First-principles data

Task: estimate the SevenNet-l3i5 (machine-learned potential) result for orthorhombic ordered ScGa$_{0.5}$Al$_{0.5}$As$_2$ (Amm2).
Answer: VRH shear modulus G 6.61 GPa, VRH Young's modulus 19.03 GPa, frequency of the highest optical mode at Γ in the computed cell 289.2 cm^-1, Poisson's ratio (Hill) 0.439, longitudinal sound speed in the polycrystalline material 4.004 km/s and polycrystalline shear wave velocity 1.319 km/s

Q: What does PET-OMat-S (machine-learned potential) give for monoclinic Y$_6$SiS$_5$ (C2/m)?
A: The VRH shear modulus G is 44.24 GPa, the VRH Young's modulus is 113.0 GPa and the Poisson's ratio (Hill) is 0.277.

Q: What does SevenNet-l3i5 (machine-learned potential) give for SrCuNiP2 (I-4m2)?
A: The VRH shear modulus G is 36.81 GPa, the VRH Young's modulus is 94.34 GPa, the elastic stiffness constant C$_{11}$ is 151.4 GPa, the elastic stiffness constant C$_{12}$ is 43.55 GPa, the elastic stiffness constant C$_{13}$ is 59.55 GPa and the elastic stiffness constant C$_{33}$ is 68.08 GPa.

Task: estimate the PET-OMat-S (machine-learned potential) result for orthorhombic MgCdHgS$_3$ (Imm2).
Answer: VRH shear modulus G 17.43 GPa, VRH Young's modulus 47.10 GPa, Poisson's ratio (Hill) 0.351, longitudinal sound speed in the polycrystalline material 4.007 km/s, polycrystalline shear wave velocity 1.919 km/s and θ$_D$^el 218.7 K

Q: What does DFT-PBEsol give for monoclinic ordered Ga$_{0.5}$Al$_{0.5}$P$_{0.5}$Sb$_{0.5}$ (Cm)?
A: The VRH shear modulus G is 36.18 GPa, the VRH Young's modulus is 91.80 GPa, the Poisson's ratio (Hill) is 0.269, the calculated Vickers hardness (empirical relation) is 5.462 GPa and the longitudinal sound speed in the polycrystalline material is 5.175 km/s.

Task: estimate the MACE-MPA-0 (machine-learned potential) result for orthorhombic Ca$_2$SnS$_2$O$_2$ (Pbam).
Answer: VRH shear modulus G 27.81 GPa, VRH Young's modulus 74.11 GPa, frequency of the highest optical mode at Γ in the computed cell 443.8 cm^-1, Poisson's ratio (Hill) 0.332, longitudinal sound speed in the polycrystalline material 5.426 km/s and polycrystalline shear wave velocity 2.719 km/s

Q: What does PET-MAD-S 1.6 (machine-learned potential) give for tetragonal ordered ZnS$_{0.25}$Se$_{0.25}$Te$_{0.5}$ (I$\bar{4}$2m)?
A: The VRH shear modulus G is 27.18 GPa, the VRH Young's modulus is 70.01 GPa, the elastic stiffness constant C$_{11}$ is 78.52 GPa, the elastic stiffness constant C$_{12}$ is 43.25 GPa, the elastic stiffness constant C$_{13}$ is 43.58 GPa and the elastic stiffness constant C$_{33}$ is 77.83 GPa.

Task: estimate the PET-OMAD-S (machine-learned potential) result for monoclinic KHgS (C2/m).
Answer: VRH shear modulus G 10.08 GPa, VRH Young's modulus 27.13 GPa, Poisson's ratio (Hill) 0.346, longitudinal sound speed in the polycrystalline material 2.790 km/s, polycrystalline shear wave velocity 1.355 km/s and θ$_D$^el 150.4 K

Task: estimate the MACE-MPA-0 (machine-learned potential) result for hexagonal Sc$_3$Pt$_2$Ga$_3$ (P$\bar{6}$2m).
Answer: VRH shear modulus G 37.58 GPa, VRH Young's modulus 98.62 GPa, elastic stiffness constant C$_{11}$ 145.2 GPa, elastic stiffness constant C$_{12}$ 82.93 GPa, elastic stiffness constant C$_{13}$ 68.34 GPa and elastic stiffness constant C$_{33}$ 91.38 GPa

Q: What does PET-OMat-S (machine-learned potential) give for tetragonal Hf$_2$Pt$_2$AlSb (I$\bar{4}$2d)?
A: The VRH shear modulus G is 63.65 GPa, the VRH Young's modulus is 166.8 GPa, the elastic stiffness constant C$_{11}$ is 221.5 GPa, the elastic stiffness constant C$_{12}$ is 113.6 GPa, the elastic stiffness constant C$_{13}$ is 109.1 GPa and the elastic stiffness constant C$_{33}$ is 213.9 GPa.

Q: What does PET-OMAD-S (machine-learned potential) give for orthorhombic TiPSe (Immm)?
A: The VRH shear modulus G is 76.51 GPa, the VRH Young's modulus is 185.6 GPa, the Poisson's ratio (Hill) is 0.213, the longitudinal sound speed in the polycrystalline material is 6.215 km/s, the polycrystalline shear wave velocity is 3.753 km/s and the θ$_D$^el is 489.4 K.

Q: What does SevenNet-0 (machine-learned potential) give for rhombohedral YNi$_4$ZnSn$_2$ (R$\bar{3}$m)?
A: The VRH shear modulus G is 17.71 GPa, the VRH Young's modulus is 49.96 GPa, the elastic stiffness constant C$_{11}$ is 157.9 GPa, the elastic stiffness constant C$_{12}$ is 111.8 GPa, the elastic stiffness constant C$_{13}$ is 64.41 GPa and the elastic stiffness constant C$_{33}$ is 98.37 GPa.